Computed values

Formula	Space group	Functional	Calculated minimum vertical gap between the valence and conduction bands [eV]
niobium iron antimonide (NbFeSb)	No. 216	PBE+U	1.37